DFT results

Calculations on a neutral lanthanum self-interstitial (La_i) in A-type lanthanum oxide (30 atoms per supercell) with r²SCAN (remark: doubtful: the moment doesn't fit the electron count, so bands are partly filled on this k-mesh) yield a net spin moment of the cell of 0.625 μB and a largest spin moment on one atom of 0.069 μB.
With PBEsol, we obtain for the (100) ordered Ge0.75Si0.25 surface (P-4m2, no. 115) (film thickness: 9.9 Å, termination: H) a calculated smallest direct gap of 0.918 eV.
With PBE+D3(BJ), we obtain for a freestanding sheet of ordered W0.5Mo0.5Te2 (Cm, no. 8) (1-layer) an electron affinity of 3.58 eV.
With LDA, we obtain for Sc2YCs6As3Se3 (P-62m, no. 189) (remark: doubtful: it includes the strain energy of another functional's geometry) an energy of mixing from Cs2YAsSe and Cs2ScAsSe in the P-6m2 structure of -2.851 meV/atom.
In experiments on SiO2 (amorphous), the mean surface energy is 0.26 J/m² (siloxane (Si-O-Si) surface). With LDA, we obtain for the (100) rutile-type silica surface (d_slab = 14.7 Å) (remark: doubtful: it includes the strain energy of another functional's geometry) a surface energy of 1.65 J/m2.
With MS2, we obtain for the (11-20) HgCd2S2Se surface (P3m1, no. 156) (d_slab = 4.3 Å) an ionization potential of 5.92 eV.
With r2SCAN+D3(BJ), we obtain for PtRbCsCl3Br3 (R3m, no. 160) (remark: doubtful) a hole mass (harmonic mean over directions) of 1.706 m_e.
Calculations on HgCdSeTe (Pmm2, no. 25) with PBEsol yield a calculated gap between filled and empty levels of 0.000 eV.
Calculations on a chlorine-on-selenium substitution (Cl_Se) (site 1 of 5) in ordered WS0.75Se1.25 (P3m1, no. 156) (20% Cl doping) with PBE+D3(BJ) yield a lattice constant a of 3.203 Å, a lattice constant c of 25.37 Å, a mean distance from the doped site to its 3 nearest neighbours of 2.588 Å and a change in volume per atom of -0.658 %.
With LDA, we obtain for VAlSe2Te2 (Pm, no. 6) a density of states within about 0.2 eV of the Fermi level of 0.594 states/eV per atom, a spin polarisation near the Fermi level of 20.49 % and a largest spin moment on one atom of 0.829 μB.
With rev-vdW-DF2, we obtain for a freestanding sheet of W3NbS8 (Cm, no. 8) (2-layer-thick film) a cleavage energy of 0.45 J/m2.
With r²SCAN, we obtain for C2Si (P3m1) a volume of 8.9 Å³/atom.